Computed values

harmonic phonons (r2SCAN+U, with PBEsol+U's Born charges) gives Cu₂VO₃(AsO₄) (Cm) a lowest optical phonon frequency at Γ from r2SCAN+U (negative if imaginary) of 38 cm-1, a highest zone-centre mode frequency from r²SCAN+U, neglecting LO–TO splitting of 987 cm-1, a r2SCAN+U frequency of the lowest cell-doubling zone-boundary phonon (imaginary modes listed as negative) of 43 cm-1, a wavenumber of the largest imaginary mode at the r²SCAN+U level (written as negative, 0 if absent) of 0 cm-1, a maximum phonon frequency (r2SCAN+U) of 1020 cm-1 and an average phonon frequency (r2SCAN+U) of 384 cm-1. r2SCAN predicts that Nd3GaTe2 (Immm) has a phonon mean free path at 50% cumulative lattice thermal conductivity at 300 K (BTE, r2SCAN) of 40.0 nm and a four-phonon contribution to the total scattering rate of heat-carrying phonons at 300 K (BTE, r2SCAN) of 11.9 %. r2SCAN+rVV10 gives tricalcium tungstate (Ca₃WO₆) (P2₁/c) a volumetric mass density of 5.23 g cm⁻³, an energy relative to the most stable decomposition products of -50 meV/atom and a cohesive energy of the solid of 6.32 eV/atom. r2SCAN+D4 gives GaSe₂ (P1̄) a volumetric mass density of 4.87 g cm⁻³ and an energy relative to the most stable decomposition products of 89 meV/atom. r2SCAN+DMFT at 600 K with a fixed double counting predicts that TbFeAl (Amm2) (remark: 4f levels left out) has a light transmittance τv (metal film, thickness 10 nm, DMFT) of 21 %, a PM-phase bandgap Eg in the DMFT calculation of optical spectra of 0.0 eV, a ∫σ_DMFT(ω)dω/∫σ_band(ω)dω for ħω below 0.5 eV of 96 %, a DMFT absorption coefficient at 5000 nm of 25.6 per μm, a reflectance at a wavelength of 5000 nm from dynamical mean-field theory of 82 % and a flat-surface solar absorptivity calculated by DMFT of 38 %. r2SCAN predicts that ZrTi₅C₆ (C2/m) has an atomic volume of 10.7 Å^3/atom. r2SCAN+rVV10 predicts that D022 niobium trialuminide (101) has a surface formation energy of 2.29 J m⁻². r2SCAN gives Cr2SiB2 (Cmmm) a transport spin polarization (negative if minority spins dominate) of 0.00 %, a lowest intraband plasma frequency over all polarization directions of 2.35 eV, a largest plasma energy ħω_p along any direction of 3.95 eV, a resistivity scaling figure of merit ρ0 × λ of 18.8 10⁻¹⁶ Ω m², a resistivity × electron MFP, best axis of 11.9 10⁻¹⁶ Ω m² and a highest ρλ among the transport axes of 32.3 10⁻¹⁶ Ω m². PBEsol predicts that Ti₂ZnN MAX phase has a K0 of 153 GPa. r2SCAN gives ZnAlAsSe (R3m) a theoretical direct band gap of 1.99 eV. r2SCAN predicts that CuZnBeInSe₄ (I4̄) has a clamped-ion permittivity ε∞ computed with the r2SCAN functional of 7.49. r2SCAN predicts that SrTa₈O₁₄ (Pbam) has a r2SCAN-BTE phonon thermal conductivity at 300 K, maximised over all directions of 6.07 W/(m·K).